Calculated properties

gaseous ZnH(SMe) (name: hydrido(methanethiolato)zinc) was studied in binary-encounter-Bethe (BEB) theory on G0W0 levels//ωB97X-D3(BJ) (remark: not checked against measurements), where its electron-impact ionization rate coefficient (Maxwellian electrons, kT = 2 eV) equals 4.5e-16 m³/s, its electron-impact ionization rate coefficient (Maxwellian electrons, kT = 3 eV) equals 3.2e-15 m³/s, its electron-impact ionization rate coefficient (Maxwellian electrons, kT = 5 eV) equals 1.8e-14 m³/s and its electron-impact ionization rate coefficient (Maxwellian electrons, kT = 10 eV) equals 8.3e-14 m³/s.

gaseous Y(NH2)(NMe2)2 (name: amidobis(dimethylamido)yttrium) was studied in binary-encounter-Bethe (BEB) theory on Hartree-Fock orbitals with an ωB97M-V threshold (remark: not checked against measurements), where its electron-impact ionization rate coefficient (Maxwellian electrons, kT = 2 eV) equals 1e-15 m³/s, its electron-impact ionization rate coefficient (Maxwellian electrons, kT = 3 eV) equals 6.4e-15 m³/s, its electron-impact ionization rate coefficient (Maxwellian electrons, kT = 5 eV) equals 3.5e-14 m³/s and its electron-impact ionization rate coefficient (Maxwellian electrons, kT = 10 eV) equals 1.7e-13 m³/s.

Within binary-encounter-Bethe (BEB) theory on G0W0 levels//ωB97X-D3(BJ), gaseous PCl2 (name: phosphorus dichloride) (remark: not checked against measurements) is found to have an electron-impact ionization rate coefficient (Maxwellian electrons, kT = 2 eV) of 2.9e-16 m³/s, an electron-impact ionization rate coefficient (Maxwellian electrons, kT = 3 eV) of 2.3e-15 m³/s, an electron-impact ionization rate coefficient (Maxwellian electrons, kT = 5 eV) of 1.5e-14 m³/s and an electron-impact ionization rate coefficient (Maxwellian electrons, kT = 10 eV) of 7.7e-14 m³/s.

gaseous GeH3Br (name: bromogermane) was studied in binary-encounter-Bethe (BEB) theory on G0W0 levels//ωB97X-D3(BJ) (remark: not checked against measurements), where its electron-impact ionization rate coefficient (Maxwellian electrons, kT = 2 eV) equals 2.6e-16 m³/s, its electron-impact ionization rate coefficient (Maxwellian electrons, kT = 3 eV) equals 2.2e-15 m³/s, its electron-impact ionization rate coefficient (Maxwellian electrons, kT = 5 eV) equals 1.5e-14 m³/s and its electron-impact ionization rate coefficient (Maxwellian electrons, kT = 10 eV) equals 7.3e-14 m³/s.